Computed values

At the r²SCAN+rVV10 level, the (0001) facet of rhombohedral B$_{2}$O$_{6}$PbPo (#148) shows an E$_{vac}$ − E$_{VBM}$ (slab's XC functional) of 4.58 eV and an EA (slab functional) of 1.53 eV.
According to r2SCAN meta-GGA, the (001) facet of tetragonal niobium oxyphosphate (#85) has an E$_{vac}$ − E$_{VBM}$ (slab's XC functional) of 9.31 eV and an EA (slab functional) of 5.49 eV.
At the r²SCAN+rVV10 level, the (001) facet of monoclinic Cl$_{4}$In$_{2}$MgO$_{2}$ (#12) (against: CdTe) shows an E$_{vac}$ − E$_{VBM}$ (slab's XC functional) of 8.32 eV and an EA (slab functional) of 4.50 eV.